Calculated properties

Crystal & System & Functional & Remark & s-like net spin within the atom's PAW radius [electrons] & p-orbital spin population in the atom's PAW sphere [electrons] & d-orbital spin population in the atom's PAW sphere [electrons] \\
\hline
a-InGaZnO$_{4}$ cooled at a rate of 3 × 10¹² K/s & Ga atom (neighbours O at 1.87, 1.88, 1.89, 1.96 and 1.98 Å; nearest metal Zn at 2.82 Å; 4.97 Å from the defect) at an O vacancy (charge +1; the missing O was bonded to 2 Ga and 2 Zn; nearest metals Ga at 1.8 Å, Zn at 2.0 Å, Zn at 2.3 Å, Ga at 2.4 Å and Ga at 3.6 Å) & LAK on r²SCAN geometries & a learned potential made the glass; this form is never the stable one in HSE06 & 0.003 & 0.005 & 0.002 \\